DFT results

We ran PBE0-D3(BJ) on gaseous Ti(NEt2)4 and found that its shortest Ti-N bond length (center to ligand) is 1.902 Å, its largest Ti-N separation between central Ti and a ligand N is 1.918 Å, its IAO atomic charge at the Ti center is 1.32 e and its net atomic charge of the central titanium atom by Bader partitioning is 2.12 e.

We ran DFT (r2SCAN) on interstitial H in amorphous In-Ga-Zn oxide (In:Ga:Zn = 3:1:2) (charge -1, with H bonded to Zn at 1.65 Å, Zn at 1.75 Å, In at 2.28 Å, and 2.49 Å from the nearest O) (remark: a learned potential made the glass; this method's wavenumbers just missed their lab check) and found that its highest H vibrational frequency in the harmonic approximation is 1653 cm⁻¹ and its Bader net charge on hydrogen is -0.46 e.

When the gas-phase ion-pair formation e⁻ + ZrCp2 → ZrCp⁺ + Cp⁻ + e⁻ is calculated with B2GP-PLYP-D3(BJ)//ωB97X-D3(BJ) (remark: not checked against measurements), the thermochemical onset at 0 K is 8.59 eV.

We ran harmonic transition-state theory on rev-vdW-DF2 on the surface reaction HI(ads) → H(ads) + I(ads) on Si-terminated TaSi2(10-12) (remark: this method missed its lab check on barriers; the surface itself rearranges) and found that its log10 of the site-normalized backward rate constant in s⁻¹ at unit coverages, 300 °C is -1.4.

We ran HSE06-D3//r2SCAN+rVV10 on AsH3 adsorbed on fluorinated α-Al2O3(0001), with 15.3 bridging F per nm² (coverage 0.73 per nm², intact) (remark: not checked against measurements) and found that its E_slab+ads − E_slab − E_ads,free is -0.24 eV.

We ran DFT (PBEsol) on rutile TiO2 with 1 Al for Ti and 1 F for O in 8 formula units (lowest arrangement found, (101) film clamped to the lattice of IrO2, space group P1, the ideal rutile cell's axes, single domain at 0 K and fixed strain) (remark: the same calculation in r2SCAN+rVV10 missed its lab check; for one orientation of the dopants; undoped rutile TiO2 comes out much too soft) and found that its smallest eigenvalue of the static dielectric tensor is 72.6, its second-largest principal static dielectric constant is 93.7 and its maximum principal static relative permittivity is 152.

When gaseous PH3 (10 Pa in 100 Pa of N2) is calculated with unimolecular rate theory on r2SCAN-D4//PBE0-D3(BJ) (remark: the same calculation in ωB97M-V missed its lab check on main-group rates), the log₁₀ k_uni,tot (s⁻¹), upper bound for one-step decomposition at T = 100 °C is -35.0, the log₁₀ k_uni,tot (s⁻¹), upper bound for one-step decomposition at T = 200 °C is -25.3, the log₁₀ k_uni,tot (s⁻¹), upper bound for one-step decomposition at T = 300 °C is -19.0 and the log₁₀ k_uni,tot (s⁻¹), upper bound for one-step decomposition at T = 400 °C is -14.6.

We ran rev-vdW-DF2 on an ordered monolayer of the carboxylic acid C12H24O2 (R-COOH → RCOO* + ½ H2, R = undecyl) on bare Cu(100) (remark: this kind of calculation missed its lab check) and found that its optimal packing density among 3.94, 4.51 and 5.26 (lowest energy per molecule) is 4.51 molecules/nm².

When substitutional Nb in germanium (Ge) (total magnetic moment 1 μB for q = 0 and 2 μB for q = -1) is calculated with DFT (r2SCAN) (remark: one charge would lose its carrier to a band; such values missed their lab check), the FWHM at 0 K of the luminescence from electron capture by a centre of charge 0 is 0.05 eV.

We ran HISS on a near-interface Si dangling bond with three Si back-bonds at HfO2/Si(001) (in the silicon, 0.6 Å away from interface 1 with HfO2, top (001) face) (remark: one site in one model; a nearby site is lower; a lower state of another sort isn't counted; the same calculation in HSE06 failed its lab check) and found that its defect level (+1/0) above EV of silicon is 0.17 eV.

When a Ga atom (bonded to 5 O at 1.81 to 2.10 Å) in glassy Ga2O3 (defect-free, melt-quenched sample 3) is calculated with DFT (r2SCAN) (remark: such values missed their lab check; a learned potential made the glass), the ⁷¹Ga quadrupole coupling constant (C_Q) is -17.1 MHz and the EFG asymmetry parameter η is 0.13.

When ScOsGe (P-62m) (r2SCAN structure) is calculated with DFT (r2SCAN), the a-axis ρ₀λ figure of merit in the constant-mean-free-path approximation is 322 ×10⁻¹⁶ Ω m², the (ρ₀λ)_c, constant mean free path is 11.8 ×10⁻¹⁶ Ω m² and the resistivity times electron mean free path (same λ for all states, from the directional mean of the conductivity) is 32.9 ×10⁻¹⁶ Ω m².

When the combined attack of HF(aq) and H3O⁺(aq) that cleaves the Si–N bond in silicon nitride modeled as the cluster Si(NHSiH3)(OH)2-NHSiH3 (associative reaction path, 1 M etchant as a preformed complex, 3 added explicit waters) is calculated with ωB97M-V/SMD//B3LYP-D4 (remark: this method missed its lab check; no saddle was found, so a constrained structure stands in for it), the Gibbs free energy change from the isolated reactants to transition state 3 (silicon–nitrogen bond scission) at 25 °C is -10.7 kJ mol⁻¹.

When the prereaction complex for gas-phase formation of WH(SiHCl2)(CO)5 from W(CO)5 and SiH2Cl2 by oxidative addition (OA) (singlet spin state) is calculated with ωB97X-D3(BJ), the Si–H distance (bond broken in the reaction) is 1.47 Å, the Si–H Mayer BO (bond cleaved in the reaction) is 0.95, the distance between the W and Si atoms that become bonded in the reaction is 3.70 Å, the Mayer bond order for the tungsten–silicon bond established in the course of the reaction is 0.00, the distance between the W and H atoms that become bonded in the reaction is 3.75 Å and the Mayer bond order for the tungsten–hydrogen bond established in the course of the reaction is 0.00.

We ran PBEsol ΔSCF on r2SCAN+rVV10 geometries on a C atom (bonded to 2 H and 2 C; one of 2 alike) of intact adsorbed BuSH on bare Mo(110) surface (adsorbed at a surface density of 0.89 × 10¹⁴ per cm²) (remark: not checked against measurements; at best metastable, as a reacted form is lower; the hole is probably overscreened in this small cell; a charge-transfer final state, so the main line may lie higher) and found that its core-level C 1s binding-energy shift (relative to C bonded to 2 H and 2 C in gaseous BuSH, 1.52 and 1.53 Å from its heavy neighbours, after adding the adsorbate-free surface's work function) is -0.89 eV.

When a Zn atom (bonded to 4 O; 2.60 Å from the defect) at interstitial H (charge -1; as a hydroxyl; nearest metals Zn at 2.5 Å, Zn at 2.5 Å, Zn at 2.6 Å, Zn at 2.8 Å and Zn at 3.0 Å) in non-crystalline In–Ga–Zn oxide with [In]:[Ga]:[Zn] = 1:3:6 is calculated with LAK on r2SCAN geometries (remark: such values missed their lab check; a learned potential made the glass; it may ionize in a larger cell; metals trap two of the electrons, and in HSE06 such forms are almost never as stable as charge +1), the C_Q(⁶⁷Zn) is 32.4 MHz.

We ran DFT (r2SCAN) on the Zr-O pair (Zr_Si–O_i) in α-quartz silica (charge -2, atom: O with 1 Si at 1.71 Å and 1 Zr at 1.96 Å, part of the defect) and found that its QTAIM atomic charge of O in the ground state is -1.44 e and its defect-induced change in the Bader charge on oxygen is 0.18 e.

When the reaction Hf(MeCp)2Me(OMe) → Hf(MeCp)2(OMe)* + Me* (Hf(MeCp)2Me(OMe) = methoxo(methyl)bis(methylcyclopentadienyl)hafnium) on hydroxylated m-ZrO2(-111) with 4.5 × 10¹⁴ bridging OH/cm² (lateral cell area 1.33 nm², under 10 Pa of gas) is calculated with transition-state theory on rev-vdW-DF2//r2SCAN+rVV10 (remark: this method missed its lab check on sticking probabilities; includes a rearrangement of the surface; the product can fall back, so it assumes a further step that takes 1 s; with estimated vibrations), the base-10 logarithm of the per-site net rate in s⁻¹ at 150 °C, assuming no competing reactions is -4.8, the base-10 logarithm of the per-site net rate in s⁻¹ at 250 °C, assuming no competing reactions is -7.2, the base-10 logarithm of the per-site net rate in s⁻¹ at 350 °C, assuming no competing reactions is -8.8 and the base-10 logarithm of the per-site net rate in s⁻¹ at 450 °C, assuming no competing reactions is -9.9.

When the pre-reaction complex of the gas-phase reaction SiCl(CH3)3 + HOSiH2OSiH2OH → Si(CH3)3(OSiH2OSiH2OH) + HCl (singlet; second reactant: a molecular model of a pair of neighbouring silanols; surface modeled: silica) is calculated with ωB97X-D3(BJ), the distance between the H and Cl atoms that become bonded in the reaction is 2.44 Å and the Mayer bond order for the hydrogen–chlorine bond established in the course of the reaction is 0.06.

We ran unimolecular rate theory on PBE0-D3(BJ) on gaseous CH3CH(CH3)CH2CH(CH3)CH3 (10 Pa in 100 Pa of N2) (remark: the same calculation in ωB97M-V missed its lab check on main-group rates) and found that its log₁₀ k_uni,tot (s⁻¹), upper bound for one-step decomposition at T = 100 °C is -26.8, its log₁₀ k_uni,tot (s⁻¹), upper bound for one-step decomposition at T = 200 °C is -16.6, its log₁₀ k_uni,tot (s⁻¹), upper bound for one-step decomposition at T = 300 °C is -10.0, its log₁₀ k_uni,tot (s⁻¹), upper bound for one-step decomposition at T = 400 °C is -5.3 and its temperature at which the upper bound on the total single-step unimolecular decomposition rate constant reaches 0.01 s⁻¹ is 495 °C.

We ran r2SCAN-D4//ωB97X-D3(BJ) on the reaction SnCl(NH2)2(g) → SnCl(NH2)(g) + NH2(g) (remark: not checked against measurements) and found that its ΔE_diss(0 K) is 1.23 eV.

When ZrAl (No. 63) (Al excess of 0.2 at.%) is calculated with r2SCAN + dilute-defect thermodynamics (remark: this method missed its lab check on diffusion in compounds; a lower path may exist), the effective diffusion activation energy parallel to a at 300 °C, divacancy mechanism, including formation and migration terms is 5.50 eV.

We ran rev-vdW-DF2//r2SCAN+rVV10 on the reaction [C8H17O3P]H* + RuO4 → [C8H17O3P]ORuO2(OH)* at a full inhibitor layer of octylphosphonic acid (bound by OctPO3H2 + NH2* → PC8H18O3* + NH3; 4.3 per nm²), less one molecule per cell, on amorphous Si3N4 with 4.3 NH2 and 4.3 NH per nm² (1.16 nm² cell) (remark: not checked against measurements; an unconfirmed saddle; its edge-sharing tetrahedra may be unusually reactive; one patch of a glass that a learned potential made; the reference layer relaxed to a lower form; the slab has a lower form) and found that its transition-state energy relative to the separated reactants is 0.77 eV and its activation energy Ea referenced to the adsorbed state is 1.07 eV.

We ran rev-vdW-DF2 on the reaction WO2Cl2* + Si* → WO2Cl* + SiCl* on Si-terminated tetragonal WSi2(112) (remark: this method puts whole depositions too far uphill) and found that its reaction energy with each species adsorbed separately is -0.27 eV.